free-standing (110) slab of polar orthorhombic (Pca21) ZrO₂ with 7 cation layers, bulk polarization along c, pristine surfaces
functional: r2SCAN+rVV10
remark: not checked against measurements
surface energy (mean of both faces): 1.96 J/m2
energy relative to the bulk monoclinic (P21/c) phase: 683.8 meV per cation
energy of the crystal that it was cut from relative to the bulk monoclinic (P21/c) phase: 34.8 meV per cation
magnitude of the difference between its faces' vacuum levels: 0.15 eV

vacuum-separated HfO₂ (211) slab containing 4 cation planes and constructed from the antipolar orthorhombic structure (space group Pbca), pristine surface, indexed using lattice parameters 10.0, 5.2 and 5.0 Å
functional: r2SCAN+rVV10
remark: not checked against measurements
surface energy (mean of both faces): 1.64 J/m2
energy relative to the bulk monoclinic (P21/c) phase: 595.7 meV per cation
energy of the crystal that it was cut from relative to the bulk monoclinic (P21/c) phase: 24.0 meV per cation
magnitude of the difference between its faces' vacuum levels: 0.00 eV

t-Hf₀.₅Zr₀.₅O₂ (110) slab in vacuum (P42/nmc, 6 cation layers), indexed with a = 3.6 Å, b = 3.6 Å, c = 5.2 Å, Hf and Zr on alternating planes, each surface with 2 × (2 F in place of one O) per 26 Å²
functional: r2SCAN on r2SCAN+rVV10 geometries
remark: not checked against measurements; it may have no barrier to the lower form; only metastable
surface energy (mean of both faces, relative to the crystal and free HF and H2O at 0 K): -1.52 J/m2
energy relative to the bulk monoclinic (P21/c) phase and free HF and H2O at 0 K: -299.4 meV per cation
energy change from the bare film (per O replaced by 2 F, taking up HF and giving off H2O, negative if favorable): -2.812 eV
magnitude of the difference between its faces' vacuum levels: 0.00 eV